First-principles data

hybrid DFT (HSE06) predicts that Ti on Hf's site next to a vacancy of O in monoclinic HfO2 (P21/c) (charge -2, spin 1, on the O site with 4 Hf at a mean 2.20 Å, about C1 symmetry, nucleus: O with 2 Hf at 1.98 to 2.06 Å and 1 Ti at 2.13 Å, 2.13 Å from the atom with the most spin) has a principal ¹⁷O hyperfine value (smallest in size) of 1.11 MHz, a principal ¹⁷O hyperfine value (middle in size) of 2.28 MHz, a principal ¹⁷O hyperfine value (largest in size) of 3.21 MHz and a core-polarization part of the isotropic ¹⁷O hyperfine coupling of -0.28 MHz.
hybrid DFT (HSE06) gives a pair made of Ge replacing Al and a vacant Al site in alpha-aluminum(III) oxide (R-3c, no. 167) (charge +1, spin 3/2, about C3 symmetry, nucleus: O with 4 Al at 1.84 to 2.02 Å, 2.74 Å from the atom with the most spin, mean of 3 alike) (remark: a state with opposed spins is lower; the ground state is unsure) a principal ¹⁷O hyperfine value (smallest in size) of 0.04 MHz, a principal ¹⁷O hyperfine value (middle in size) of 0.54 MHz, a principal ¹⁷O hyperfine value (largest in size) of -3.14 MHz and a core-polarization part of the isotropic ¹⁷O hyperfine coupling of 0.95 MHz.
hybrid DFT (HSE06) predicts that a pair made of C replacing O and the Cu interstitial in α-quartz silicon(IV) oxide (P3221, no. 154) (charge 0, spin 1/2, about C1 symmetry, nucleus: O with 2 Si at 1.61 to 1.63 Å, 2.79 Å from the atom with the most spin) has a principal ¹⁷O hyperfine value (smallest in size) of -0.37 MHz, a principal ¹⁷O hyperfine value (middle in size) of -0.39 MHz, a principal ¹⁷O hyperfine value (largest in size) of -10.1 MHz and a core-polarization part of the isotropic ¹⁷O hyperfine coupling of 2.39 MHz.